rhombohedral PtS2 in R-3m, #166, 4 GPa / vdW-DF2 / theoretical smallest direct gap 0.861 eV
monoclinic PbF4 in C2/c, #15 / evGW0@PBEsol / theoretical smallest direct gap 3.273 eV
rhombohedral Sb2STe2 in R-3m, #166 / HSE / theoretical smallest direct gap 0.422 eV
monoclinic ordered Mg0.8Hg0.2S0.4Te0.6 in Cm, #8 / HSE / theoretical smallest direct gap 2.097 eV